Computed values

According to r2SCAN+U, Hf3V4O16 (space group P-1) (no spin) has a density of 5.76 g/cm³.
At the DFT (r2SCAN) level, La2CuSiAs (space group P63/mmc) shows a density of 5.97 g/cm³, an energy above competing phases of 8 meV/atom, a cohesive energy of 4.99 eV/atom and a states at Fermi level of 0.30 per eV per atom.
In experiments on MnB4 (C2/m), the density is 4.45 g/cm³ (X-ray density). At the DFT (r2SCAN) level, the manganese boride MnB4 (space group No. 137) shows a density of 4.60 g/cm³, an energy above competing phases of 422 meV/atom, a cohesive energy of 5.41 eV/atom and a states at Fermi level of 0.19 per eV per atom.
At the DFT (r2SCAN) level, Sc2CS (space group No. 166) shows a density of 3.65 g/cm³, an energy above competing phases of -62 meV/atom, a cohesive energy of 6.20 eV/atom and a states at Fermi level of 0.03 per eV per atom.
At the DFT (PBEsol) level, the rhodium germanide Rh3Ge2 (space group No. 63) shows a density of 10.48 g/cm³, an energy above competing phases of 39 meV/atom and a states at Fermi level of 0.59 per eV per atom.
At the DFT (r2SCAN) level, the potassium sodium beryllium phosphide K2Na2BeP2 (space group No. 166) shows a density of 1.66 g/cm³, an energy above competing phases of 27 meV/atom and a cohesive energy of 2.56 eV/atom.
According to DFT (r2SCAN), the magnesium aluminum boride MgAl3B8 (space group No. 191) (no spin) has a density of 3.10 g/cm³, a cohesive energy of 5.28 eV/atom and a states at Fermi level of 0.085 per eV per atom.
At the r2SCAN+U level, the iron gold chromium oxide FeAu2CrO4 (space group No. 166) shows a density of 9.56 g/cm³ and an energy above competing phases of 13 meV/atom.
According to DFT (r2SCAN), the tantalum vanadium germanide Ta2V3Ge (space group No. 194) has a density of 10.90 g/cm³, an energy above competing phases of 18 meV/atom, a cohesive energy of 5.92 eV/atom and a states at Fermi level of 1.14 per eV per atom.
According to DFT (r2SCAN), MgAl7O (space group P4/nmm) has a density of 2.78 g/cm³, an energy above competing phases of 107 meV/atom, a cohesive energy of 3.85 eV/atom and a states at Fermi level of 0.28 per eV per atom.
At the DFT (r2SCAN) level, Cs3SrSiS4Br (space group No. 14) shows a density of 3.51 g/cm³, an energy above competing phases of 17 meV/atom and a cohesive energy of 3.85 eV/atom.
At the r2SCAN+U level, the manganese iron oxide MnFe2O5 (space group No. 63) shows a density of 4.64 g/cm³ and an energy above competing phases of 49 meV/atom.
When Mg3Bi2 (P-3m1) is measured, the density is 5.945 g/cm³ (298 K). According to DFT (r2SCAN), Mg3Bi2 (space group Ia-3) has a density of 5.19 g/cm³, an energy above competing phases of -92 meV/atom and a cohesive energy of 2.26 eV/atom.
According to DFT (r2SCAN), Be2PCl (space group Cc) has a density of 1.92 g/cm³ and a cohesive energy of 3.76 eV/atom.
At the r2SCAN+rVV10 level, the thallium rhenium technetium sulfide Tl2ReTcS4 (space group No. 1) shows a density of 7.20 g/cm³, an energy above competing phases of 22 meV/atom and a cohesive energy of 4.54 eV/atom.
According to DFT (r2SCAN), intermetallic Cu3ZnGa3 (space group No. 166) has a density of 7.62 g/cm³, an energy above competing phases of 45 meV/atom, a cohesive energy of 3.17 eV/atom and a states at Fermi level of 0.25 per eV per atom.
According to r2SCAN+U, the magnesium vanadium oxide Mg2VO3 (space group No. 71) has a density of 4.27 g/cm³ and an energy above competing phases of 5 meV/atom.
At the r2SCAN+rVV10 level, tetragonal TlInTe2 (space group No. 140) shows a density of 7.27 g/cm³, an energy above competing phases of -78 meV/atom and a cohesive energy of 2.98 eV/atom.
At the rev-vdW-DF2 level, the lithium magnesium boride Li2MgB4 (space group No. 166) shows a density of 1.80 g/cm³, an energy above competing phases of 39 meV/atom and a states at Fermi level of 0.22 per eV per atom.
At the DFT (r2SCAN) level, the thallium rhodium sulfide TlRh5S8 (space group No. 12) shows a density of 6.19 g/cm³ and a cohesive energy of 4.36 eV/atom.
According to DFT (r2SCAN), intermetallic ScPt2Pb (space group No. 194) has a density of 13.65 g/cm³, an energy above competing phases of 161 meV/atom, a cohesive energy of 5.30 eV/atom and a states at Fermi level of 0.50 per eV per atom.
According to DFT (r2SCAN), the silver thorium protactinium nitride AgThPa2N5 (space group No. 160) has a density of 9.78 g/cm³, an energy above competing phases of 158 meV/atom and a cohesive energy of 6.52 eV/atom.
According to DFT (r2SCAN), the lithium copper vanadium sulfide Li2CuVS4 (space group No. 111) has a density of 2.26 g/cm³, an energy above competing phases of -2 meV/atom and a cohesive energy of 4.03 eV/atom.
Experiment gives HfTiO4 (Pbcn) a density of 7.21 g/cm³. At the r2SCAN+U level, the hafnium titanium oxide HfTiO4 (space group No. 141) shows a density of 6.61 g/cm³ and an energy above competing phases of 120 meV/atom.
According to DFT (r2SCAN), the lutetium thorium hydride LuTh2H6 (space group No. 139) has a density of 9.44 g/cm³, an energy above competing phases of 0 meV/atom, a cohesive energy of 3.98 eV/atom and a states at Fermi level of 0.19 per eV per atom.
According to DFT (r2SCAN), K6NaCaSc(CN2)6 (space group No. 10) has a density of 2.33 g/cm³, an energy above competing phases of 7 meV/atom and a cohesive energy of 5.02 eV/atom.
According to DFT (r2SCAN), YB2C2 (space group No. 140) has a density of 4.37 g/cm³, an energy above competing phases of 13 meV/atom, a cohesive energy of 6.86 eV/atom and a states at Fermi level of 0.15 per eV per atom.
According to DFT (r2SCAN), LiY3O3N (space group No. 221) has a density of 5.28 g/cm³, an energy above competing phases of 72 meV/atom, a cohesive energy of 6.25 eV/atom and a states at Fermi level of 0.15 per eV per atom.
At the DFT (r2SCAN) level, Sr2Ti2Ta3Fe4Sb5S2 (space group No. 119) shows a density of 7.85 g/cm³, a cohesive energy of 4.80 eV/atom and a states at Fermi level of 0.064 per eV per atom.
At the DFT (r2SCAN) level, the mercury cadmium zinc antimonide HgCd2ZnSb4 (space group No. 7) shows a density of 7.20 g/cm³, an energy above competing phases of 39 meV/atom and a cohesive energy of 1.83 eV/atom.
According to DFT (r2SCAN), MgBeSiC2 (space group No. 156) has a density of 2.99 g/cm³ and a cohesive energy of 5.23 eV/atom.
According to DFT (r2SCAN), Sr4PtSb2 (space group I-42d) has a density of 5.59 g/cm³, an energy above competing phases of 58 meV/atom and a cohesive energy of 3.66 eV/atom.